Calculated properties

r2SCAN+rVV10 gives Ba1 N7 Si4 Y1 [P63mc, No. 186] a shear modulus G of 118 GPa and a modulus of elasticity of 292 GPa.